Simulation summary

Crystal & Space group & System & Method & Remark & Result \\
\hline
TaNb2AlB8 & P6/mmm & - & HISS+SOC & - & density of states within about 0.4 eV of the Fermi level 0.205 states/eV per atom \\
rhombohedral ordered In0.75Al0.25As & R3m & - & DFT (r2SCAN) & - & lattice constant a 4.241 Å; lattice constant c 41.62 Å; density 5.156 g/cm³; mean distance to the nearest neighbour 2.568 Å \\
AuB & P-3m1 & - & LAK & - & density of states within about 0.2 eV of the Fermi level 0.328 states/eV per atom; mean Fermi velocity 8.823 10⁵ m/s \\
monoclinic barium strontium lutetium selenide BaSrLu2Se6 & Cm & - & DFT-PBEsol & - & lowest optical phonon at the zone centre (negative if imaginary) 47.42 cm⁻¹; mean electronic relative permittivity 7.153; long-wavelength refractive index (mean over directions) 2.675 \\
LiMgCuSn & F-43m & - & DFT-PBEsol & - & elastic constant C44 54.65 GPa; Drude plasma energy (mean over directions) 4.469 eV; resistivity times mean free path, ρλ (mean over directions) 21.97 10⁻¹⁶ Ω m²; Poisson's ratio (Hill average) 0.282; longitudinal speed of sound in a polycrystal 4.443 km/s; transverse speed of sound in a polycrystal 2.447 km/s \\
rhombohedral cadmium zinc telluride Cd6ZnTe7 & R3m & - & B3LYP+SOC & - & computed smallest direct gap 1.390 eV \\
alpha-Zr & P6_3/mmc & shear strain of +4.5% between the [11-20] and [0001] directions & rev-vdW-DF2 & - & density of states within about 0.2 eV of the Fermi level 1.101 states/eV per atom; mean Fermi velocity 2.987 10⁵ m/s; energy relative to the unstrained cell 3.038 meV/atom; shear stress 0.966 GPa \\
tetragonal Pt-Nb-V compound Pt4NbV3 & I4/mmm & - & SevenNet-0 (machine-learned potential) & - & bulk modulus 250 GPa \\
monoclinic TaNaCs2Te3Se & Cm & - & DFT-PBEsol & - & volume 39 Å³ per atom \\
rhombohedral Zn3Hg2SSe4 & R3m & (11-20) biaxial strain, ε = +1.2% & Stillinger-Weber (force field) & - & lowest optical phonon at the zone centre (negative if imaginary) 33.49 cm⁻¹ \\
tetragonal Mg-In compound Mg2In & I4/mmm & - & hybrid DFT (HSE06) & doubtful: it includes the strain energy of another functional's geometry & formation energy -0.1 eV per atom \\
orthorhombic Mo-Rh compound MoRh2 & Immm & - & DFT-PBEsol & - & transverse speed of sound in a polycrystal 3.411 km/s; elastic Debye temperature 470.3 K \\
rhombohedral RbIBr2 & R-3m & - & DD-RSH-CAM & - & computed smallest direct gap 5.116 eV \\
orthorhombic Sc3P2Se & Immm & same cell size and shape as Sc3As2Se & DFT (r2SCAN) & - & computed band gap 0.0 eV \\
orthorhombic Fe-Pd-Pt compound Fe4PdPt3 & C222 & - & DFT-PBEsol & - & net magnetic moment 1.6 μB per atom \\
orthorhombic V-Cu compound V2Cu & Fmmm & - & r2SCAN+SOC & - & lowest optical phonon at the zone centre (negative if imaginary) 128.4 cm⁻¹ \\